Computed values

Q: What does r2SCAN give for B at the Σ5 (001) twist grain boundary in bcc W (most stable site, one solute atom per 1.00 nm²)?
A: The shortest B-W distance from the solute is 2.23 Å, the Bader charge of the B solute is -1.20 e and the Voronoi volume of the B solute is 11.0 Å³.